Calculated properties

Crystal  Space group  Case  Theory  Remark  Result  measured
V2P3O10  P2_1/m  -  r2SCAN+U  -  magnetic moment per atom 0.00 μ_B/atom  -
Mn3Si (trimanganese silicide)  Pm-3n  (100) facet  DFT (r2SCAN)  -  surface energy 1.72 J m⁻²  -
Li7W5O16  P1  -  r2SCAN+U  -  ΔHf -2.23 eV atom⁻¹  -
NiRh6Ga5  Immm  -  DFT (r2SCAN)  -  ΔHf -0.65 eV atom⁻¹  -
V6GaC4  Cmcm  -  linear response in PBEsol  -  electron-phonon coupling parameter λel-ph 0.32  -
Ca2TaMoO6  P2_1/m  -  r2SCAN+U  -  ΔHf -3.08 eV atom⁻¹  -
Mg5CdS6  C2/m  (131) facet  DFT (r2SCAN)  -  surface energy 0.47 J m⁻²  -
NaTlS2  R-3m  -  r2SCANh  -  magnetic moment per atom 0.00 μ_B/atom  -
O3-sodium chromite  -  -  r2SCAN+U  -  ΔHf -2.27 eV atom⁻¹  formation enthalpy -876.5 kJ/mol (hexagonal, 298 K)
CrTiVS4  Cm  -  DFT (r2SCAN)  -  ΔHf -1.33 eV atom⁻¹  -
K2NiF4-type Ba2RuO4  -  -  DFT (r2SCAN)  the magnetic order is undecided  magnetic moment per atom 0.29 μ_B/atom  -
YCu4Zn  P-6m2  -  DFT (r2SCAN)  -  calculated Eg 0.00 eV  -
C36 ZrFe2  P63/mmc  -  DFT (r2SCAN)  -  D_calc 7.50 g/cm^3; decomposition energy (negative if stable) -79 meV/atom; E_coh per atom 5.20 eV atom⁻¹; D(EF) 0.61 per eV per atom  ZrFe2 (Fd-3m): density 7.7 g/cm³
SrNdPt4  F-43m  -  r2SCAN, for the best-conducting or the mean polarisation  above a zero of ε1 at 0.82 eV that is too damped to count  energy ħω_pl of the lowest plasma resonance (highest-conductivity or mean polarisation) 12.11 eV  -
Ba5(BO3)3(CN)  C2221  -  r2SCAN's bands fitted to HSE06's (with spin-orbit coupling)  -  HSE06+SOC band gap of the bands used 5.06 eV  -
Mn6AlSi  P4/mmm  (112) facet  DFT (r2SCAN)  -  surface energy 1.76 J m⁻²  -
ordered CdTe0.2S0.8  I-4  temperature: 300  DFT (r2SCAN)  -  r2SCAN-BTE phonon thermal conductivity at 300 K, maximised over all directions 6.01 W/(m K); isotope-pure κph at T = 300 K, averaged over directions (BTE, r2SCAN) 5.80 W/(m K); four-phonon scattering fraction for heat-carrying modes at 300 K from the Boltzmann transport equation with r2SCAN 20.2 %; Λ50 at 300 K (phonon BTE, r2SCAN) 189.3 nm; r2SCAN-BTE κl ∥ a at 300 K 6.01 W/(m K); κL along b at 300 K (r2SCAN, phonon BTE) 6.01 W/(m K)  -
LaSc3Te6  P2_1/m  temperature: 300, mass of: Te, mass: 32.0  Boltzmann equation in r2SCAN+rVV10, with Te's mass set to 32  -  κl,avg (300 K, BTE, r2SCAN, mass of one element modified) 2.17 W/(m K); lattice thermal conductivity along the most conductive direction at 300 K (BTE, r2SCAN, atomic mass of one element changed) 3.20 W/(m K); lattice thermal conductivity along the least conductive direction at 300 K (BTE, r2SCAN, one element's atomic mass modified) 1.27 W/(m K); lattice thermal conductivity anisotropy κ_max/κ_min at 300 K with one element's mass changed (BTE, r2SCAN) 2.52; isotopically pure average lattice thermal conductivity at 300 K (r2SCAN, BTE, one element's mass changed) 2.18 W/(m K); r²SCAN BTE mode-averaged phonon linewidth normalized by frequency at 300 K with mass substitution on one element 1.61 %  -
Ti4Al  P2_1/m  -  DFT (r2SCAN)  -  calculated Eg 0.00 eV  -
LaPt2Ge2  P2_1/c  -  DFT (r2SCAN)  -  magnetic moment per atom 0.00 μ_B/atom  -
Zr3N2  R-3c  -  DFT (r2SCAN)  -  lowest principal value of ρe-ph at 300 K from r2SCAN with any correction for spin-orbit interaction 30.88 μΩ cm  -
DyHCl2  P2_1/m  (10-1) facet  r2SCAN+rVV10  -  surface energy 0.26 J m⁻²  -
brownmillerite Sr2In2O5  Ima2  (010) surface  DFT (r2SCAN)  -  ionization potential (IP) 5.71 eV  -
Lu3Ru2Ge3  Cmcm  -  DFT (r2SCAN)  -  mean atomic volume 18.9 Å³ per atom  -
AlGeSe3  R-3  -  r2SCAN+D4  -  ΔHf -0.63 eV atom⁻¹  -
BaTiOF4  Pbcn  -  hybrid DFT (HSE06)  -  magnetic moment per atom 0.00 μ_B/atom  -
CaNi5  P6/mmm  -  r2SCAN+rVV10  -  intermediate principal plasma energy normalized to the largest 0.87; total solar absorptance of a smooth, flat surface 36 %; T_vis (daylight, 10 nm thick film) 25 %; plasmonic figure of merit −ε′/ε″ at 633 nm 0.40; reflectance R at λ = 633 nm 63 %; difference in reflectivity between polarization directions at a wavelength of 633 nm 1 points  -
SrMgSn  Pnma  -  DFT (r2SCAN)  -  T_vis (daylight, 10 nm thick film) 15 %; plasmonic figure of merit −ε′/ε″ at 633 nm 0.00; reflectance R at λ = 633 nm 53 %; difference in reflectivity between polarization directions at a wavelength of 633 nm 6 points; ⟨ε2^inter⟩ (λ = 800–2500 nm) 3.9; mean absorption cross section per unit volume of a small sphere in water at wavelengths from 700 to 1350 nm 1.25 μm² per μm³  -
ordered Mg0.5Hg0.5Se  I-42d  -  r2SCAN, of the electrons alone, at long wavelengths  -  birefringence Δn 0.018; optical index n 2.547  -
wurtzstannite copper cadmium germanium sulfide  -  -  r2SCAN+rVV10  -  bulk modulus K 80 GPa  -
TiCl2F  Immm  -  r2SCAN+U+rVV10  -  D_calc 2.82 g/cm^3; decomposition energy (negative if stable) -40 meV/atom  -
AlGeSe  R-3m  -  r2SCAN with the gap of HSE06, with independent particles  -  film k at 193 nm 2.61; film refractive index at 193 nm 1.77  -